Calculated properties

crystal & system & method & energy difference ΔE with respect to the unstrained lattice [meV atom⁻¹] & uniaxial stress as force per unit width (positive for tension) [N/m] \\
\hline
MoSSe & sheet, +1.2% uniaxial strain along a shortest lattice vector & GFN1-xTB (tight binding) & 1.063 & 0.874 \\